## W3Ag in P2/m
SCAN results
DOS within ~0.2 eV of E_F: 0.674 states/eV per atom

## Fe3SnC in Pm-3m
DFT (PBEsol) results
remark: doubtful
DOS within ~0.2 eV of E_F: 0.883 states/eV per atom

## rock-salt AgF in Fm-3m
DFT (PBE) results
remark: doubtful
DOS within ~0.2 eV of E_F: 0.142 states/eV per atom

## Ta2V3CN4 in #139
DFT (PBEsol) results
DOS within ~0.2 eV of E_F: 0.641 states/eV per atom

## CaPd5 in #191, (0001) plane strained biaxially by +1.6%, remaining dimensions unchanged
DFT (PBE) results
DOS within ~0.2 eV of E_F: 0.973 states/eV per atom
strain energy per atom: 7.057 meV atom⁻¹
mean in-plane stress σ_∥ (positive = tensile): 3.596 GPa

## Gd3InN in #221
DFT (PBE) results
remark: doubtful
DOS within ~0.2 eV of E_F: 0.600 states/eV per atom
spin polarisation near the Fermi level: -31.12 %

## HfZrV2Si4 in #25
DFT (PBE) results
DOS within ~0.2 eV of E_F: 0.499 states/eV per atom

## stumpflite (PtSb)
DFT (PBE) results
DOS within ~0.2 eV of E_F: 0.486 states/eV per atom
⟨v_F⟩: 7.433 10⁵ m/s

## Cu2AlN2I in #119
WC results
DOS within ~0.2 eV of E_F: 0.249 states/eV per atom

## dimercury diiodide (HgI) in #186
WC results
remark: doubtful
DOS within ~0.2 eV of E_F: 0.436 states/eV per atom
⟨v_F⟩: 3.380 10⁵ m/s

## Hf2CrN3 in #164
revPBE results
remark: not the ground state
DOS within ~0.2 eV of E_F: 0.321 states/eV per atom
spin polarisation near the Fermi level: -9.93 %
maximum local spin moment: 1.960 Bohr magnetons

## ZnFePBr, nanosheet
DFT (PBEsol) results
remark: not the ground state
DOS within ~0.2 eV of E_F: 0.503 states/eV per atom
spin polarisation near the Fermi level: -52.89 %
maximum local spin moment: 2.427 Bohr magnetons

## ordered Hf0.5Ti0.5Te2 in #164, -1% uniaxial deformation along [11-20]
DFT-LDA results
DOS within ~0.2 eV of E_F: 0.414 states/eV per atom

## rock-salt hafnium(III) nitride in #225, (001) plane strained biaxially by -1.2%
DFT (PBEsol) results
DOS within ~0.2 eV of E_F: 0.291 states/eV per atom
⟨v_F⟩: 11.15 10⁵ m/s
strain energy per atom: 7.768 meV atom⁻¹
mean in-plane stress σ_∥ (positive = tensile): -9.347 GPa

## NbMoCo6 in P-6m2
DFT (PBEsol) results
DOS within ~0.2 eV of E_F: 1.052 states/eV per atom
maximum local spin moment: 0.000 Bohr magnetons

## KScNb2O6 in P4/mmm
SCAN results
DOS within ~0.2 eV of E_F: 0.495 states/eV per atom

## face-centered cubic molybdenum
optB88-vdW results
DOS within ~0.2 eV of E_F: 1.195 states/eV per atom
⟨v_F⟩: 5.779 10⁵ m/s

## PbSiBi2 in #160
SCAN results
DOS within ~0.2 eV of E_F: 0.449 states/eV per atom

## fluorite-type PtSn2
rev-vdW-DF2 results
DOS within ~0.2 eV of E_F: 0.379 states/eV per atom
⟨v_F⟩: 8.697 10⁵ m/s

## InAl2BN4 in #156
DFT-LDA results
DOS within ~0.2 eV of E_F: 0.145 states/eV per atom

## Re3Mn3In2C2 in #47
DFT (PBEsol) results
remark: not the ground state
DOS within ~0.2 eV of E_F: 0.828 states/eV per atom
spin polarisation near the Fermi level: 0.37 %
maximum local spin moment: 2.293 Bohr magnetons
energy relative to the P4mm ordering: -23.87 meV atom⁻¹

## Mn2OSe in R-3m, on the lattice of Fe2OSe
DFT (PBEsol) results
DOS within ~0.2 eV of E_F: 0.484 states/eV per atom
⟨v_F⟩: 3.355 10⁵ m/s
spin polarisation near the Fermi level: -24.33 %
maximum local spin moment: 3.552 Bohr magnetons

## ordered Sn0.1Ge0.9 in #44, +0.8% uniaxial deformation along [001]
GFN1-xTB (tight binding) results
DOS within ~0.2 eV of E_F: 0.027 states/eV per atom
strain energy per atom: 0.303 meV atom⁻¹
uniaxial stress (tension positive): 0.505 GPa

## titanium monosilicide (TiSi) in #129
DFT-LDA results
DOS within ~0.2 eV of E_F: 1.087 states/eV per atom